Computed values

ZnGaAlO4 (Imma) (+1.2% biaxial strain in the (001) plane) was studied in DFT-PBEsol (remark: doubtful), where its hole mass (harmonic mean over directions) equals 1.524 m_e. rhombohedral YAlN2 (R-3m, rhombohedral) was studied in RPBE, where its hole mass (harmonic mean over directions) equals 0.451 m_e. Within DFT (LDA), InGaScAlO6 (R3) (-0.5% uniaxial strain along [0001]) (remark: doubtful) is found to have a hole mass (harmonic mean over directions) of 1.935 m_e. A sheet of SnGe3Se4 (+1.6% biaxial strain in its plane) was studied in DFT-PBE, where its hole mass (harmonic mean over directions) equals 0.286 m_e, its energy relative to the unstrained cell equals 3.062 meV/atom and its mean in-plane stress, positive in tension equals 0.716 N/m. orthorhombic HfMoTiO6 (Imm2, orthorhombic) was studied in DFT-PBE (remark: doubtful), where its hole mass (harmonic mean over directions) equals 1.731 m_e and its largest spin moment on one atom equals 1.158 μB. rhombohedral Al2O3 (R-3, rhombohedral) (+2% [0001] uniaxial strain, lateral dimensions fixed) was studied in PBE+D3(BJ), where its hole mass (harmonic mean over directions) equals 2.178 m_e, its energy relative to the unstrained cell equals 3.749 meV/atom and its uniaxial stress, positive in tension equals 6.566 GPa. monoclinic SnSi2O6 (C2, monoclinic) (at the lattice parameters of Si2GeO6) was studied in DFT-r2SCAN (remark: doubtful), where its hole mass (harmonic mean over directions) equals 2.546 m_e. Within DFT-PBEsol, hexagonal ordered Na0.5Li0.5S (P63/mmc, hexagonal) (uniaxial strain ∥ [1-100]: -1.6%) is found to have a hole mass (harmonic mean over directions) of 0.664 m_e, an energy relative to the unstrained cell of 0.734 meV/atom and a uniaxial stress, positive in tension of -0.713 GPa. WCrO6 (Pm) was studied in PBE+D3(BJ) (remark: doubtful), where its hole mass (harmonic mean over directions) equals 3.406 m_e. Within DFT-PBEsol, AlGa2N3 (I-4m2) is found to have a hole mass (harmonic mean over directions) of 0.481 m_e. LuAl3O6 (R3) was studied in DFT-PBEsol (remark: doubtful), where its hole mass (harmonic mean over directions) equals 2.181 m_e. trigonal ordered WS1.25Se0.75 (P3m1, trigonal) (-3% biaxial strain parallel to (0001), zero out-of-plane strain) was studied in DFT-PBE, where its hole mass (harmonic mean over directions) equals 1.241 m_e. orthorhombic SnGe2O6 (C222, orthorhombic) was studied in DFT-PBE (remark: doubtful), where its hole mass (harmonic mean over directions) equals 3.917 m_e. Within DFT-PBEsol, orthorhombic SrCa3Zn2N4 (Amm2, orthorhombic) (remark: doubtful) is found to have a hole mass (harmonic mean over directions) of 0.773 m_e. Within PBE+D3(BJ), rhombohedral InGa2AlO6 (R3, rhombohedral) (uniaxial strain ∥ [1-100]: -1.5%) (remark: doubtful) is found to have a hole mass (harmonic mean over directions) of 1.460 m_e. barium monoferrite (BaFe2S4) ((001)-plane biaxial strain: +1.6%) was studied in DFT-r2SCAN (remark: doubtful), where its hole mass (harmonic mean over directions) equals 2.374 m_e. Within DFT-PBEsol, Sc2InGaN4 (P3m1) (on the lattice of Sc2InAlN4) is found to have a hole mass (harmonic mean over directions) of 0.632 m_e. Within DFT-PBE, CdZnW2O8 (P2) (+1.6% uniaxial strain along [001], other dimensions held) (remark: doubtful) is found to have a hole mass (harmonic mean over directions) of 1.886 m_e. Within DFT-PBE, orthorhombic In2Ga3P4As (Imm2, orthorhombic) ((010)-plane biaxial strain: +1.6%) is found to have a hole mass (harmonic mean over directions) of 0.093 m_e, an energy relative to the unstrained cell of 5.043 meV/atom and a mean in-plane stress, positive in tension of 2.178 GPa. Within DFT-PBEsol, trigonal Ge2Si (P3m1, trigonal) is found to have a hole mass (harmonic mean over directions) of 0.102 m_e. LaLuSi2O7 (C2) (+6.75% shear strain between [100] and [010]) was studied in DFT-r2SCAN (remark: doubtful), where its hole mass (harmonic mean over directions) equals 1.995 m_e. monoclinic WO3 (P21/c, monoclinic) ((001)-plane biaxial strain: +2%) was studied in DFT-r2SCAN (remark: doubtful), where its hole mass (harmonic mean over directions) equals 1.822 m_e. Within DFT-PBE, cubic CdS (F-43m, cubic) (at p = 1 GPa) is found to have a hole mass (harmonic mean over directions) of 0.296 m_e. In the lab, CdS (wurtzite, zincblende) at ambient pressure shows a hole mass of 0.8 m_e (300 K). Within GLLB-SC, Ga3P2As (P3m1) is found to have a hole mass (harmonic mean over directions) of 0.201 m_e. Within DFT-PBE, CdZn3S3Se (Cm) is found to have a hole mass (harmonic mean over directions) of 0.356 m_e, a shear modulus (Hill average) of 25.92 GPa, a Young's modulus (Hill average) of 68.13 GPa, a Poisson's ratio (Hill average) of 0.314 and a longitudinal speed of sound in a polycrystal of 4.619 km/s. Within r2SCAN+rVV10, Na2CoSnO4 (C2/m) (remark: doubtful) is found to have a hole mass (harmonic mean over directions) of 5.728 m_e. Sr2OTe (R-3m) was studied in DFT (LDA), where its hole mass (harmonic mean over directions) equals 0.365 m_e. CaPbTi2O6 (Pmm2) was studied in DFT-PBE (remark: doubtful), where its hole mass (harmonic mean over directions) equals 1.409 m_e. rhombohedral Zr4GeO10 (R-3m, rhombohedral) was studied in DFT-r2SCAN, where its hole mass (harmonic mean over directions) equals 1.428 m_e. trigonal ordered Ga0.25Al0.75N (P3m1, trigonal) ((0001)-plane biaxial strain: +1.5%) was studied in DFT-PBEsol, where its hole mass (harmonic mean over directions) equals 0.630 m_e, its energy relative to the unstrained cell equals 6.395 meV/atom and its mean in-plane stress, positive in tension equals 6.366 GPa. trigonal Zn6SeTe5 (P3m1, trigonal) (uniaxial strain ∥ [1-100]: +1%) was studied in DFT-PBEsol, where its hole mass (harmonic mean over directions) equals 0.216 m_e, its energy relative to the unstrained cell equals 0.509 meV/atom and its uniaxial stress, positive in tension equals 0.659 GPa. monoclinic ScGaO3 (C2/m, monoclinic) (-3% [100] uniaxial strain, lateral dimensions fixed) was studied in DFT-PBE, where its hole mass (harmonic mean over directions) equals 1.258 m_e.